DFT-r2SCAN predicts that a germanium substitutional in fcc silver (1 in 27) (remark: doubtful) has a substitution energy of 0.39 eV.